Calculated properties

| Crystal | Symmetry | Case | Theory | Remark | Result |
|---|---|---|---|---|---|
| hexagonal GaN | - | Cd_{Ga}–Sc_{Ga} center, charge 0, spin 1/2, about Cs symmetry, nucleus: N with 2 Ga at 1.89 Å, 1 Sc at 2.04 Å and 1 Cd at 2.14 Å, 3.49 Å from the atom with the most spin | PBEsol on HSE06 geometries | - | isotropic hyperfine parameter A_iso of ¹⁴N 0.61 MHz; dipolar hyperfine coupling T of ¹⁴N (A∥ = A_iso + 2T) 2.37 MHz; ¹⁴N NQCC -1.28 MHz; Voronoi spin population of the atom 0.046 electrons |
| wurtzite AlN | #186 | Ca_{Al}–Li_{Al} center, charge -2, spin 1/2, about Cs symmetry, nucleus: N with 3 Al at 1.82 to 1.83 Å and 1 Li at 1.98 Å, 3.07 Å from the atom with the most spin, mean of 2 alike | PBEsol on HSE06 geometries | - | isotropic hyperfine parameter A_iso of ¹⁴N 2.89 MHz; dipolar hyperfine coupling T of ¹⁴N (A∥ = A_iso + 2T) 2.84 MHz; ¹⁴N NQCC -0.31 MHz; Voronoi spin population of the atom 0.057 electrons |
| orthorhombic Si2N2O | #36 | Co_{Si}, charge -2, spin 3/2, about C1 symmetry, nucleus: N with 2 Si at 1.64 to 1.65 Å and 1 Co at 1.95 Å, 1.95 Å from the atom with the most spin | PBEsol on HSE06 geometries | - | isotropic hyperfine parameter A_iso of ¹⁴N 4.27 MHz; dipolar hyperfine coupling T of ¹⁴N (A∥ = A_iso + 2T) 1.04 MHz; ¹⁴N NQCC 0.82 MHz; Voronoi spin population of the atom 0.088 electrons |
| c-BN | - | Mg_{B}–Si_{B} center, charge +1, spin 1/2, about Cs symmetry, nucleus: N with 4 B at 1.56 to 1.57 Å, 2.31 Å from the atom with the most spin, mean of 2 alike | r2SCAN on HSE06 geometries | in a test radical the isotropic part was over 25% off the all-electron value | isotropic hyperfine parameter A_iso of ¹⁴N 6.27 MHz; dipolar hyperfine coupling T of ¹⁴N (A∥ = A_iso + 2T) 4.29 MHz |
| β-Si3N4 | - | Ag_{i}, charge -2, spin 1/2, about Cs symmetry, nucleus: N with 3 Si at 1.69 to 1.83 Å, 1.83 Å from the atom with the most spin, mean of 2 alike | PBEsol on HSE06 geometries | this charge is never the stable one | isotropic hyperfine parameter A_iso of ¹⁴N 9.94 MHz; dipolar hyperfine coupling T of ¹⁴N (A∥ = A_iso + 2T) 1.17 MHz; ¹⁴N NQCC -1.84 MHz; Voronoi spin population of the atom 0.033 electrons |